Calculated properties

Th located at the Σ5 (001) twist grain boundary of fcc Ir, solute concentration at the boundary of 1 atom/0.74 nm² by GGA-PBEsol (remark: the same calculation in r2SCAN missed its lab check) -> segregation energy from a substitutional site in bulk Ir (negative if bound) (most stable site) -2.20 eV